First-principles data

Q: What does rev-vdW-DF2 give for ZrSnSSe₃ in Pmn2₁?
A: The formation enthalpy is -0.87 eV per atom.

Q: What does r2SCAN meta-GGA give for MoRu₂Ni₂ in I4mm?
A: The formation enthalpy is 0.17 eV per atom.

Task: estimate the MACE-MPA-0 (machine-learned potential) result for Rb8K4As3P in Imm2.
Answer: formation enthalpy -0.27 eV per atom

Q: What does r2SCAN meta-GGA give for Ta3Ir2PdGaAlIn in Pm?
A: The formation enthalpy is -0.49 eV per atom.

Q: What does DFT (PBEsol) give for La₇YGe₃Se₅ in R3m?
A: The formation enthalpy is -1.62 eV per atom.

Q: What does SevenNet-0+D3(BJ) (machine-learned potential) give for Ca₂HfThBr₁₂ in Pmm2?
A: The formation enthalpy is -1.94 eV per atom.

Q: What does BEEF-vdW give for InAlBSb₃ in Cm (remark: doubtful: it includes the strain energy of another functional's geometry)?
A: The formation enthalpy is 0.23 eV per atom.

Task: estimate the r2SCAN meta-GGA result for Co₆Ga₅Al in Cmmm.
Answer: formation enthalpy -0.24 eV per atom

Q: What does DFT-LDA give for Hf₂WTiC₄ in R3m (remark: doubtful: it includes the strain energy of another functional's geometry)?
A: The formation enthalpy is -0.78 eV per atom.

Task: estimate the DFT (PBEsol) result for Mg₂PbS₃ in P-3m1.
Answer: formation enthalpy -1.13 eV per atom

Task: estimate the DFT-LDA result for Ti₄CdAg in Pmmn (remark: doubtful: it includes the strain energy of another functional's geometry).
Answer: formation enthalpy -0.08 eV per atom

Q: What does HSE06 hybrid DFT give for CdSnBi₂ in I-42d (remark: doubtful: it includes the strain energy of another functional's geometry)?
A: The formation enthalpy is 0.03 eV per atom.